Computed values

rhombohedral ordered BiAsS$_{0.5}$Te$_{2.5}$ [#160], at the lattice parameters of Bi$_2$Sb$_2$STe$_5$ by HISS → computed electronic band gap 0.75 eV
tetragonal TaRhNi$_2$ [#123] by HSE → computed electronic band gap 0.00 eV
AgIn2BiI6 [R3] by HSE → computed electronic band gap 2.05 eV
rhombohedral MgAgCl$_3$ [#148], +4.5% equibiaxial strain in (0001), other strain components zero by HSE → computed electronic band gap 4.64 eV
Mg2Pb2SnS5 [R3m], at 1 GPa by r²SCANh → computed electronic band gap 0.84 eV
NaZn2AlO4 [I-42m] by HSE → computed electronic band gap 3.85 eV
monoclinic RaS$_2$ [#15], biaxially strained by -0.8% in the (001) plane by r²SCAN+rVV10 → computed electronic band gap 2.05 eV
monoclinic ordered AgAlTe$_{0.5}$S$_{1.5}$ [#5] by HSE12s → computed electronic band gap 2.68 eV
cubic FeRhCoSi [#216], [001] axis strained uniaxially by -1% by HSE12s → computed electronic band gap 0.00 eV
orthorhombic Co$_2$RhNi$_3$Mg$_6$ [#71], biaxially strained by +2% in the (001) plane by TM → computed electronic band gap 0.00 eV
CaHfGeO5 [C2/c], +2% biaxial strain in the (001) plane by HSE → computed electronic band gap 5.50 eV
hexagonal Ba$_2$SrBr$_6$ [#189] by PBEsol+D3 → computed electronic band gap 3.50 eV
orthorhombic Ag$_2$SiSe$_3$ [#44] by r²SCAN-L → computed electronic band gap 0.00 eV
Co2Al2SiGe [Imma] by HISS → computed electronic band gap 0.00 eV
NaBC [P-6m2] by HSE → computed electronic band gap 0.97 eV
tetragonal Nb$_2$Ni$_4$Al$_3$Ge$_3$ [#139], at a pressure of 5 GPa by HISS → computed electronic band gap 0.00 eV